With transition-state theory on rev-vdW-DF2//r2SCAN+rVV10 (no better than guessing on published processes), we obtain for the initial uptake of bis(ethylcyclopentadienyl)ruthenium after the inhibitor butylphosphonic acid (100 Pa; a layer with a one-molecule gap in each cell wherever it stays) on bare Ru(0001) versus amorphous Ta2O5 with 4.7 OH per nm² (precursor at 10 Pa) (remark: this method missed its lab check on sticking probabilities; first steps on ideal surfaces, not a film's selectivity; one patch of a glass that a learned potential made; the slab has a lower form; this approach missed its lab check on selectivity; uptake on Ru(0001) is rough; uptake on Ta2O5 is rough) a log10(R_Ru(0001)/R_Ta2O5) for uptake at 150 °C of -0.5 and a log10(R_Ru(0001)/R_Ta2O5) for uptake at 250 °C of -1.5.